Simulation summary

Crystal & System & Functional & Remark & Shift of the top interface's electron barrier from the unmodified interface's [eV] \\
\hline
a shorted capacitor of wurtzite Al0.67Sc0.33N (0001) between Pt(111) electrodes & 8 cation planes thick, ordered alloy with zigzag chains of the rarer cation, fcc Pt strained to fit the film, abrupt single-domain model, with W in place of the metal of the electrode's first plane at its top interface, polarized toward the top interface & RPBE on r2SCAN+rVV10 geometries & not checked against measurements; an electrode reconstructed & -0.61 \\
(111)-oriented polar orthorhombic Hf0.5Zr0.5O2 (space group Pca2_1) between short-circuited (0001)-oriented ruthenium electrodes & 6 cation layers thick, ordered cation sublattice, hcp Ru matched to the film's in-plane cell, single-domain model with abrupt interfaces, polarization taken relative to cubic fluorite, Nb-substituted first electrode plane at the top interface, polarization pointing toward that interface & r2SCAN+rVV10 & not checked against measurements; the film became distorted at an interface & -0.81 \\
polar Pca2_1 Hf0.5Zr0.5O2(001) slab between the Ti faces of two TiN(111) electrodes shorted together & thickness 8 cation planes, ordered alloy, rock-salt TiN strained to the film's in-plane lattice, abrupt single-domain, P relative to the cubic fluorite reference, Ta in place of the metal of the top interface's first electrode plane, P oriented away from the top interface & r2SCAN+rVV10 & not checked against measurements; the film became distorted at an interface; the reference film became distorted at an interface & 0.05 \\